At the diode avalanche simulation with ionisation coefficients from HSE06-matched PBE bands and PBE phonons level, a 1.5 × 10¹⁶ cm⁻³ doped, 1.3 µm thick InP layer shows a breakdown voltage of 56.5 V.
According to PBE bands corrected to HSE06 with PBE electron-phonon scattering, in energy-diffusion and device equations, a 10-µm-thick diamond-cubic carbon drift layer doped at 2×10¹⁵ cm⁻³ has a breakdown voltage of 2140 V and a peak field at breakdown of 2.45 MV/cm.